Task: estimate the r2SCAN result for Ca3Ag2In7 (space group R-3m).
Answer: ⟨q_Bader⟩(Ca) 1.36 e, ⟨q_Bader⟩(Ag) -0.55 e and ⟨q_Bader⟩(In) -0.43 e

Task: estimate the r2SCAN result for Ag₉Ca₂Sr (space group #166).
Answer: energy width ΔE of the hyperbolic window 0.00 eV and mean imaginary part of the interband dielectric function from 800 to 2500 nm 42

Q: What does r2SCAN give for AuAgPt₂Mg₄ (space group #166)?
A: The interband ε_2 at 3 eV is 5.7 and the interband ε_2 at 5 eV is 2.6.

Q: What does r2SCAN+U give for SnFeF₄ (space group #14)?
A: The absolute value of the spin moment μ_S at the Fe site (SOC included) is 3.43 μB.

Q: What does r2SCAN give for GaZn₅Ti₄ (space group #12)?
A: The plasma frequency ω_p is 2.84 eV, the √⟨v_F²⟩ is 3.44 ×10⁵ m/s, the product of electrical resistivity ρ and carrier mean free path λ is 22.0 ×10⁻¹⁶ Ω m², the ħω_p,min is 2.05 eV, the maximum plasma frequency is 3.85 eV and the ρ × λ (best axis) is 12.2 ×10⁻¹⁶ Ω m².

Q: What does r2SCAN give for Pt₂Mg₅Y (space group #71)?
A: The interband ε_2 at 0.5 eV is 93, the interband ε_2 at 0.75 eV is 48, the interband ε_2 at 1 eV is 38, the interband ε_2 at 1.25 eV is 27, the interband ε_2 at 1.5 eV is 20 and the interband ε_2 at 2 eV is 13.

Task: estimate the r2SCAN+rVV10 result for Th₂RbSe₆ (space group #71).
Answer: DOS at the Fermi level (SOC included) 0.08 per eV per atom

Task: estimate the r2SCAN result for Au₃CaSb (space group #14).
Answer: calculated SOC-corrected band gap 0.00 eV

Q: What does r2SCAN give for Gd3Cu3Sb4 (space group I-43d)?
A: The mean Gd Bader volume is 18.0 Å3, the mean Cu Bader volume is 15.9 Å3 and the mean Sb Bader volume is 30.1 Å3.

Task: estimate the r2SCAN result for NbCo8 (space group I4/mmm).
Answer: plasma frequency ω_p 3.87 eV, √⟨v_F²⟩ 2.88 ×10⁵ m/s, product of electrical resistivity ρ and carrier mean free path λ 10.8 ×10⁻¹⁶ Ω m², ħω_p,min 3.49 eV, maximum plasma frequency 4.53 eV and ρ × λ (best axis) 7.91 ×10⁻¹⁶ Ω m²

Q: What does r2SCAN+rVV10 give for K8I3Br4Cl (space group R-3m)?
A: The effective hole mass parallel to the ab plane is 2.8 mₑ and the m_h* (∥ c) is 21 mₑ.

Task: estimate the r2SCAN result for K₃Mo₄O₁₃F·3H₂O (space group #2).
Answer: mean K Bader volume 19.8 Å3, mean Mo Bader volume 9.2 Å3, mean O Bader volume 16.5 Å3, mean H Bader volume 2.2 Å3 and mean F Bader volume 16.0 Å3

Task: estimate the r2SCAN result for CaPd6Sb (space group P4/mmm).
Answer: bulk modulus B_0 130 GPa

Task: estimate the r2SCAN result for La₄NS₃ (space group #65).
Answer: reflectance at 450 nm 15 %, reflectance at 550 nm 7 %, reflectance at 633 nm 44 % and reflectance at 650 nm 51 %

Task: estimate the r2SCAN result for Zn₂LaGe₂ (space group #129).
Answer: n(La 5d) per atom summed over filled states 2.2, lanthanum 5d band centre (filled states only, Fermi level at zero) -3.44 eV, n(La 4f) per atom summed over filled states 0.2, lanthanum 4f band centre (filled states only, Fermi level at zero) -1.75 eV, n(Zn 3d) per atom summed over filled states 9.9 and zinc 3d band centre (filled states only, Fermi level at zero) -8.21 eV

Q: What does r2SCAN give for Au₃Sr₃Ba (space group #63)?
A: The calculated SOC-corrected band gap is 0.00 eV.

Task: estimate the r2SCAN result for CuCo₂Sc₂ (space group #127).
Answer: E_f -0.11 eV/atom

Task: estimate the r2SCAN+U result for BaCaVO₉P₂ (space group #14).
Answer: energy above hull (E_hull) 0.0 meV atom⁻¹ and density ρ 3.95 g/cm3

Q: What does r2SCAN give for GaPtMgCa (space group #12)?
A: The elastic stiffness constant C44 is 49.2 GPa, the elastic stiffness constant C55 is 23.8 GPa, the elastic stiffness constant C66 is 29.1 GPa, the elastic stiffness constant C15 is -5.7 GPa, the elastic stiffness constant C25 is 6.8 GPa and the elastic stiffness constant C35 is -3.3 GPa.

Q: What does r2SCAN give for Zn₃ScY₂ (space group #123)?
A: The elastic stiffness constant C11 is 103 GPa, the elastic stiffness constant C12 is 52.4 GPa, the elastic stiffness constant C13 is 54.1 GPa, the elastic stiffness constant C33 is 108 GPa, the elastic stiffness constant C44 is 54.4 GPa and the elastic stiffness constant C66 is 57.7 GPa.

Q: What does r2SCAN+rVV10 give for C₅H₁₁Cl₂NO₂PtS (space group #1)?
A: The conduction-band effective mass is 13.00 mₑ.

Q: What does r2SCAN give for ordered TaW₂.₅Mo₀.₅ (space group #55)?
A: The Ta 5d partial density of states at the Fermi level per eV per Ta atom is 0.23, the W 5d partial density of states at the Fermi level per eV per W atom is 0.29 and the Mo 4d partial density of states at the Fermi level per eV per Mo atom is 0.34.

Task: estimate the r2SCAN shifted to the HSE06 gap result for AuLiSe (space group #70).
Answer: n_a(589 nm) 2.79, refractive index n_b at 589 nm 2.76 and index of refraction for c-polarized light (589 nm) 2.74

Q: What does HSE06 give for VNbSe₄ (space group #10)?
A: The calculated bandgap is 0.00 eV.